First-principles data

ordered Hf0.5Zr0.5Ni3 [P-6m2] by vdW-DF-C09 (remark: doubtful: it includes the strain energy of another functional's geometry) => energy of formation -0.53 eV/atom
TaNbS5 [I4mm], at 3 GPa by PET-OMAD-S (machine-learned potential) => volume 31.4 Å³/atom
vanadium chromium nitride VCr7N8 [P3m1] by SevenNet-0 (machine-learned potential) (remark: doubtful; without LO-TO splitting) => top optical phonon 573 cm-1
wurtzite HgTe, started as wurtzite by MACE-MPA-0 (machine-learned potential) => energy of formation -0.19 eV/atom; vs experimental value: HgTe (F-43m): formation enthalpy -7.6 kcal/mol (298 K)